DFT results

HfIr (P4/mmm) was studied in DFT (PBEsol), where its volume equals 16.9 Å3/atom.
Within rVV10, C₈H₄Cl₂N₂ (C2/c) is found to have a computed smallest valence-to-conduction band gap at the same k-point of 2.511 eV.
Within rVV10, CH₃N₃O₂Se (P1̄) (at 8 GPa) is found to have a lowest optical-branch frequency at the BZ center (negative for an imaginary mode) of 57.89 cm⁻¹.
Within optB88-vdW, Hf₃VO₈ (P4̄m2) is found to have a maximum atom-resolved spin moment of 1.040 Bohr magnetons.